First-principles data

Compound, Symmetry, Case, Functional, Remark, Result
tetragonal ZnYSn2, P4/mmm, in the MgYSn2 lattice, DFT (PBEsol), -, density of states within about 0.2 eV of the Fermi energy 0.447 states/eV per atom; Fermi-surface average of vF 7.162 10⁵ m/s; direction-averaged Drude plasma frequency 6.690 eV; free-carrier plasma energy in the ab plane 6.945 eV; c-axis Drude plasma frequency 6.149 eV; direction-averaged resistivity scaling figure of merit (ρ0λ) 10.94 10⁻¹⁶ Ω m²
rhombohedral Hf2TiSe6, R-3, (0001) plane strained biaxially by -3%, r2SCAN+D3(BJ), -, lattice strain Δd/d0 of the (0001) planes 1.370 %
rhombohedral Sc4S, R-3m, under 0.5 GPa, r2SCAN meta-GGA, -, (V − V0)/V0 -0.775 %
monoclinic BaPdS2O6, C2/c, in the BaPdSe2O6 lattice, SCAN0, -, computed lowest direct band-gap energy E_dir 4.297 eV
monoclinic Cs2PuBr5Cl, Cm, -, PET-OMat-S (machine-learned potential), -, vt (polycrystal) 0.781 km/s; θD^el 76.14 K
wolframite-type scandium tantalate, -, -, DD-PBE0, -, computed energy band gap 5.97 eV
Ba3NiO4, R-3c, -, HSE06 hybrid DFT, -, maximum local spin moment 1.516 μ_B
orthorhombic Li3Cl2At, Imm2, -, DFT (PBEsol), -, E_form -1.61 eV per atom
rhombohedral W2N (ditungsten nitride), R-3m, under 8 GPa, DFT (PBEsol), -, computed energy band gap 0.00 eV
Ga2Al3P4As, Imm2, -1.2% biaxial strain in the (010) plane, SevenNet-0 (machine-learned potential), -, volume per atom 21.1 Å^3/atom
Au2AgSn, P4/mmm, -, r2SCAN+rVV10, -, density of states within about 0.2 eV of the Fermi energy 0.268 states/eV per atom; Fermi-surface average of vF 10.46 10⁵ m/s
Cr3FeAl4, P4/mmm, -, LDA (VWN), not the ground state, density of states within about 0.2 eV of the Fermi energy 0.919 states/eV per atom; spin polarization near the Fermi level -13.34 %; maximum local spin moment 2.385 μ_B
trigonal KPtO6I, P312, -, MACE-MPA-0+D3(BJ) (machine-learned potential), -, volume per atom 15.6 Å^3/atom
cubic InAlO3, Pm-3m, -, DFT-LDA, -, computed energy band gap 0.00 eV
Sr2NbO4, I4/mmm, -, TM, -, volume per atom 14.6 Å^3/atom
Ba2CoIn, R3m, -, r2SCAN meta-GGA, without LO-TO splitting, top zone-centre optical mode 171 cm-1